Simulation summary

formula	space group	theory	ΔE_mix vs. Imma Sc4PAsBi2 and Imma Sc4PAsSb2 [meV/atom]
Sc8P2As2Bi3Sb	No. 12	DFT-r2SCAN	-5.812